DFT results

crystal, case, theory, remark, result
CH₃CH₂CH₂CH on Ir(100), -, rev-vdW-DF2, -, nearest surface Ir distance from adsorbate C 2.09 Å; longest C–C bond in the adsorbed species 1.54 Å
Si(CH3)3Cl/IrO₂(110) (clean surface), "molecular adsorbate, areal density 0.83 nm⁻²", r²SCAN+rVV10, "the thin slab distorts; at best metastable, as a reacted form is lower in r2SCAN+rVV10", minimum C-Ir distance between adsorbate C and surface Ir 2.45 Å; minimum Cl-Ir distance between adsorbate Cl and surface Ir 2.42 Å; minimum H-Ir distance between adsorbate H and surface Ir 1.90 Å; largest change in Si-Cl bond length on adsorption 0.075 Å; largest change in C-H bond length on adsorption 0.048 Å; largest change in Si-C bond length on adsorption -0.020 Å